{"formula": "Zr3O", "sg": "C2/m", "xc": "r²SCAN", "E_f [eV per atom]": -1.41}
{"formula": "Sr5PtBi3 (11-22) surface", "sg": "P63/mcm", "xc": "r2SCAN+rVV10", "specific surface energy [J/m^2]": 0.64}